Simulation summary

1. B₄AsN₃ (P4̄3m, no. 215): GFN1-xTB (tight binding) energy of mixing from BN and BAs in the F-43m structure 572.0 meV/atom